{"formula": "CuTi3S6", "sg": "P-3m1", "xc": "DFT (r2SCAN)", "magnetic moment [Bohr magnetons per atom]": 0.00}
{"formula": "CaMnSi", "sg": "P4/nmm", "xc": "DFT (r2SCAN)", "magnetic moment [Bohr magnetons per atom]": 0.00}
{"formula": "ordered Hg₀.₈Cd₀.₂S", "sg": "P3₂21, trigonal", "xc": "DFT (r2SCAN)", "average volume per atom [Å^3/atom]": 24.5}
{"formula": "Ba3TiTc2O9", "sg": "P4/mmm", "xc": "DFT (r2SCAN)", "ΔE_f [eV per atom]": -2.75}
{"formula": "SnGeSeS", "sg": "P6₃mc, hexagonal", "xc": "r2SCAN+rVV10", "density [g/cm³]": 4.93, "energy above the convex hull of competing phases [meV/atom]": 104, "E_coh [eV per atom]": 3.61, "electronic density of states at the Fermi level N(E_F) [per eV per atom]": 0.06}
{"formula": "cerium tantalum boride CeTa₂B₃", "sg": "Cmcm, orthorhombic", "xc": "DFT-PBE", "magnetic moment [Bohr magnetons per atom]": 0.06}
{"formula": "cesium copper aluminum chloride Cs₂CuAlCl₆", "sg": "I-42m, tetragonal", "xc": "r2SCAN+rVV10", "magnetic moment [Bohr magnetons per atom]": 0.00}
{"formula": "CeThO4", "sg": "P4/nmm", "xc": "mBJ", "calculated E_g^dir − E_g (mBJ) [eV]": 0.02}